First-principles data

Q: What does r²SCAN+D3(BJ) give for the (110) surface of AuAlGa [F-43m] (10.6 Å film)?
A: The density of states within about 0.2 eV of the Fermi energy is 0.316 states/eV per atom.

Task: estimate the GGA-PBE result for neutral V_Sn (site 2 of 2) in LiSbSn2O6 [R3, #146] (30-atom cell, from the pure elements) (remark: doubtful).
Answer: defect formation energy 1.9 eV

Q: What does r²SCAN give for BeNi [Pm-3m, #221]?
A: The mean atomic volume is 9 Å³/atom.

Task: estimate the GGA-PBEsol result for the (11-20) face of EuZn2P2 [P-3m1, #164] (8.0 Å film).
Answer: work function 3.2 eV

Q: What does GGA-PBE give for a neutral Si vacancy in Hf3Si3N8 [R3] (28-atom cell, from the pure elements) (remark: doubtful: it includes the strain energy of another functional's geometry)?
A: The defect formation energy is 6.5 eV.

Q: What does GGA-PBE give for the (001) face of WPt [Pmma, #51] (5.0 Å film)?
A: The work function is 5.1 eV.

Task: estimate the MACE-MPA-0 (machine-learned potential) result for MoP4 [C2/c].
Answer: mean atomic volume 16 Å³/atom

Task: estimate the r²SCAN result for a slab model of the (001) surface of GaN (about 8 Å thick, with Ti for the outermost Ga).
Answer: work function 2.1 eV